Simulation summary

LDA gives the (100) surface of BaAs3 (space group P21/c) (12.9 Å film) an electron affinity of 2.56 eV.

r2SCAN+rVV10 predicts that the Co1 H6 Rb3(110) surface (space group Fm-3m) (film 11.9 angstroms in thickness) has an electron affinity of 1.23 eV.

r2SCAN+SOC gives the Br6 K2 V1(110) surface (space group C2/m) (film 11.7 angstroms in thickness) an electron affinity of 5.67 eV.

r2SCAN gives the (010) surface of Tl2Se5 (space group C2/m) (12.3 Å film) an electron affinity of 4.15 eV.

PBEsol gives the ordered Mg0.4Zn0.6S0.8Se0.2(010) surface (space group Cm) (film 5.9 angstroms in thickness) an electron affinity of 3.37 eV.

LDA predicts that the ordered CdSn0.5Ge0.5As2(100) surface (space group I-42m) (film 8.8 angstroms in thickness) has an electron affinity of 4.84 eV.

HSE06 predicts that the double perovskite La2NiRuO6(010) surface (film 11.3 angstroms in thickness) has an electron affinity of 3.47 eV.

HSE06 gives a two-dimensional structure of N2 O6 Pd1 (space group P21/c) (2-layer) an electron affinity of 4.72 eV.

HISS gives a (110) film of Ba2AuP (about 8 Å thick (on the ordered crystal's own axes), with Sb for the outermost P) an electron affinity of 2.75 eV.

LDA predicts that the Cs1 F6 Li1 Zr1(11-20) surface (space group P312) (film 8.2 angstroms in thickness) has an electron affinity of 2.72 eV.

HISS predicts that a (010) slab of Ac1 La1 S4 (thickness ≈ 8 Å, indices referred to the ordered cell) has an electron affinity of 2.29 eV.

LDA gives the La1 Si1 Zn1(100) surface (space group I-4m2) (film 4.2 angstroms in thickness) an electron affinity of 2.98 eV.

r2SCAN gives the (010) surface of Ag2CdSiS3Se (space group Cm) (11.7 Å film) an electron affinity of 4.38 eV.

LDA gives the ordered Ga0.5Al0.5P(100) surface (space group C2/m) (film 6.4 angstroms in thickness) an electron affinity of 3.58 eV.

HSE06 predicts that the Br1 Cs1 Hg1 I2(010) surface (space group P21/m) (film 16.8 angstroms in thickness) has an electron affinity of 3.33 eV.

PBEsol gives the Au1 La1 O1(11-20) surface (space group R-3m) (film 8.1 angstroms in thickness) an electron affinity of 2.86 eV.

vdW-DF3-opt2 predicts that the Cl1 N2 Sr2(010) surface (space group C2/c) (film 8.1 angstroms in thickness) has an electron affinity of 2.13 eV.

r2SCAN predicts that the (10-10) surface of Pb6Se5Te (space group P-3m1) (3.8 Å film) has an electron affinity of 3.62 eV.

HSE06 gives the Cd1 O3 Pb1(0001) surface (space group R-3) (film 10.0 angstroms in thickness) an electron affinity of 5.17 eV.

r2SCAN+rVV10 gives a sheet of MoO2Cl2 (space group Pmc21) (1 layer) an electron affinity of 5.92 eV.

HSE12s predicts that a two-dimensional structure of Cl1 Li1 O2 (space group P42/ncm) (2-layer) has an electron affinity of 1.09 eV.

r2SCAN+D3(BJ) predicts that a sheet of Mo2SSeTe2 (space group Cm) (2 layers) (remark: doubtful) has an electron affinity of 4.15 eV.

r2SCAN gives the F6 Ga1 In1 Mn1(11-20) surface (space group P312) (film 8.1 angstroms in thickness) an electron affinity of 2.72 eV.

PBEsol predicts that the Br5 In1 Na4(100) surface (space group I4/m) (film 14.4 angstroms in thickness) has an electron affinity of 1.98 eV.